Simulation summary

iridium titanium silicide (Ir2TiSi) (space group P63/mmc, #194)
functional: r2SCAN
ρ: 12.83 g/cm³
cohesive energy: 6.73 eV/atom
DOS(EF): 0.69 per eV per atom

lead lanthanum telluride (PbLa3Te3) (space group C2, #5)
functional: r2SCAN+rVV10
ρ: 7.34 g/cm³
E_compound − E_competing phases: 13 meV/atom
cohesive energy: 4.94 eV/atom

U3Pt3Ga8 (space group Imm2)
functional: r2SCAN
ρ: 11.90 g/cm³
E_compound − E_competing phases: 25 meV/atom
cohesive energy: 4.66 eV/atom
DOS(EF): 0.27 per eV per atom

KOsF6 (space group R-3)
functional: r2SCAN+rVV10
ρ: 5.11 g/cm³
E_compound − E_competing phases: -148 meV/atom
cohesive energy: 4.28 eV/atom